| compound | case | method | remark | result |
|---|---|---|---|---|
| chlorinated (-111) surface of monoclinic HfO₂ with terminal and bridging Cl coverages of 2.3 and 6.9 nm⁻², respectively | reaction Cl* + MoO2Cl2 → MoO2Cl3* (bound by one of its O in the place of that Cl), 1.31 nm² cell | r2SCAN+rVV10 | includes the strain of a crowded layer | Bader charge of the reacting Hf atom at the transition state 2.69 e; Bader charge of the reacting Cl atom at the transition state -0.67 e; Bader charge of the reacting Mo atom at the transition state 2.48 e; Bader charge of the reacting O atom at the transition state -0.87 e |
| bare Ru(0001) | reaction HfCl4 → HfCl3* + Cl* at a full inhibitor layer of 1,3-diisopropylimidazol-2-ylidene (bound by IiPr → C9H15N2* + ½ H2; 1.9 per nm²), less one molecule per cell,, 1.57 nm² cell | r2SCAN+rVV10 | - | Bader charge of the reacting Hf atom at the transition state 2.06 e; Bader charge of the reacting Cl atom at the transition state -0.54 e |
| Cu (111), bare | reaction HfCl4 → HfCl3* + Cl* at a full inhibitor layer of isopropanol (bound by iPrOH → C3H7O* + ½ H2; 3.4 per nm²), 1.48 nm² cell | r2SCAN+rVV10 | includes a rearrangement of the surface; the inhibitors move aside, over an unknown barrier | Bader charge of the reacting Hf atom at the transition state 2.37 e; Bader charge of the reacting Cl atom at the transition state -0.59 e |
| CoSi₂(111) (bare, Si-Co-Si termination) | reaction HfCl4 → HfCl3* + Cl* at a full inhibitor layer of butanethiol (bound by BuSH → C4H9S* + H*; 3.6 per nm²), 1.10 nm² cell | r2SCAN+rVV10 | an unconfirmed saddle | Bader charge of the reacting Hf atom at the transition state 2.21 e; Bader charge of the reacting Cl atom at the transition state -0.73 e |
| Pt (111), bare | reaction HfCp(NMe2)3 → Hf(C5H5)(NMe2)2* + NMe2* (HfCp(NMe2)3 = (cyclopentadienyl)tris(dimethylamido)hafnium), 1.07 nm² cell | r2SCAN+rVV10 | crowded by its periodic images; other bonds change too; the saddle covers only part of the step; the saddle may be that of another motion | Bader charge of the reacting Hf atom at the transition state 2.24 e; Bader charge of the reacting N atom at the transition state -0.92 e |